Simulation summary

1. amorphous Si3N4 with surface densities of 4.3 NH2 and 4.3 NH per nm², reaction RuO4 → RuO4* (in which the surface's Si-N bond parts) at a full inhibitor layer of hexafluoroacetylacetone (enol) (bound by Hhfac + NH2* → C5HO2F6* + NH3; 1.7 per nm²), 1.16 nm² slab cell, gas phase at 10 Pa: transition-state theory on optB88-vdW//r2SCAN+rVV10 (remark: not checked against measurements; a structure isn't fully relaxed; from a constrained structure, not a true saddle; its edge-sharing tetrahedra may be unusually reactive; one patch of a glass that a learned potential made; the slab has a lower form; with estimated vibrations) log10 of the surface reaction rate constant relative to the adsorbed state, k in s⁻¹, T = 250 °C -18.5
2. non-crystalline SiO2 with an areal fluorine density of 4.1 atoms nm⁻², reaction F* + RuO4 → RuO4F* (bound by one of its O in the place of that F), 1.45 nm² slab cell, gas phase at 10 Pa: transition-state theory on optB88-vdW//r2SCAN+rVV10 (remark: r2SCAN+rVV10 missed its lab check on sticking probabilities; one patch of a glass that a learned potential made; the saddle may be that of another motion; the slab has a lower form; with estimated vibrations) log10 of the surface reaction rate constant relative to the adsorbed state, k in s⁻¹, T = 250 °C -3.7
3. bare W(110) surface, reaction AlEt3 → AlEt2* + Et* (AlEt3 = triethylaluminium) at a full inhibitor layer of aniline (bound by aniline → C6H6N* + ½ H2; 2.0 per nm²), less one molecule per cell,, 1.48 nm² slab cell, gas phase at 10 Pa: transition-state theory on optB88-vdW//r2SCAN+rVV10 (remark: not checked against measurements; an unconfirmed saddle; with estimated vibrations) log10 of the surface reaction rate constant relative to the adsorbed state, k in s⁻¹, T = 250 °C 11.6
4. a-Al2O3 slab with 7.2 surface OH per nm², reaction [C2H5O]* + Ru(EtCp)2 → EtCp* + [C2H5O]Ru(EtCp) (Ru(EtCp)2 = bis(ethylcyclopentadienyl)ruthenium) at a full inhibitor layer of ethanol (bound by EtOH + OH* → C2H5O* + H2O; 5.4 per nm²), less one molecule per cell,, 1.11 nm² slab cell, gas phase at 10 Pa: transition-state theory on HSE06-D3(BJ)//r2SCAN+rVV10 (remark: not checked against measurements; a higher saddle may lie on the way; from a constrained structure, not a true saddle; one patch of a glass that a learned potential made; the products lie above the transition state; the slab has a lower form; with estimated vibrations) log10 of the surface reaction rate constant relative to the adsorbed state, k in s⁻¹, T = 250 °C -31.7
5. amorphous HfO2 with 6.7 OH per nm², reaction [CH3O3S]* + Hf(NMe2)4 → NMe2* + [CH3O3S]Hf(NMe2)3* (Hf(NMe2)4 = tetrakis(dimethylamido)hafnium) at a full inhibitor layer of methanesulfonic acid (bound by MeSO3H + OH* → CH3SO3* + H2O; 4.2 per nm²), 1.19 nm² cell, gas at 10 Pa: transition-state theory on optB88-vdW//r2SCAN+rVV10 (remark: not checked against measurements; from a constrained structure, not a true saddle; one patch of a glass that a learned potential made; the constraint may raise the top; with estimated vibrations) log10 of the surface reaction rate constant relative to the adsorbed state, k in s⁻¹, T = 250 °C -5.6
6. bare TiN(100), reaction [C6H6N]* + Ru(tmm)(CO)3 → [C6H6N]Ru(tmm)(CO)2* + CO (Ru(tmm)(CO)3 = tricarbonyl(trimethylenemethane)ruthenium) at a full inhibitor layer of aniline (bound by aniline → C6H6N* + ½ H2; 4.5 per nm²), less one molecule per cell,, 1.78 nm² cell, gas at 10 Pa: transition-state theory on optB88-vdW//r2SCAN+rVV10 (remark: not checked against measurements; an unconfirmed saddle; with estimated vibrations) log10 of the surface reaction rate constant relative to the adsorbed state, k in s⁻¹, T = 250 °C -9.2
7. bare Ru(0001) surface, reaction Si(OH)(OtBu)3 → Si(OtBu)3* + OH* (Si(OH)(OtBu)3 = tris(tert-butoxy)(hydroxy)silane), 1.01 nm² slab cell, gas phase at 10 Pa: transition-state theory on rev-vdW-DF2//r2SCAN+rVV10 (remark: this method missed its lab check on sticking probabilities; a lower path may exist; crowded by its periodic images; with estimated vibrations) log10 of the surface reaction rate constant relative to the adsorbed state, k in s⁻¹, T = 250 °C 2.2